Compound & System & Method & Remark & pre-reaction IR intensity summed over their stretching modes, with the field perpendicular to the surface [km/mol] \\
\hline
α-cristobalite SiO2(101) with 4.9 single silanols per nm² & those unreacted O-H bonds that were held in place (3 per cell) around the step Hf-O-H* + ZnEt2 → Hf-O-ZnEt* + C2H6 (earlier: HfCl4 binds at O-H and loses Cl as HCl, then H2O replaces the grafted group's Cl with OH, releasing HCl (three times)), 1.6 nm² cell & finite-field PBEsol & not checked against measurements; another conformer than in r2SCAN+rVV10; each bond is taken as a local mode & 30 \\